Simulation summary

Crystal, Method, Remark, Thermochemical reaction threshold ΔE(0 K) [eV]
gas-phase dissociative ionization e⁻ + BH2(iPr) → BH2 + iPr⁺ + 2 e⁻, PBE0-D3(BJ)//ωB97X-D3(BJ), not checked against measurements, 11.40
gas-phase dissociative electron attachment e⁻ + thiophene → C4H3S⁻ (SMILES [c]1ccsc1) + H, r²SCAN-D4//ωB97X-D3(BJ), not checked against measurements, 3.31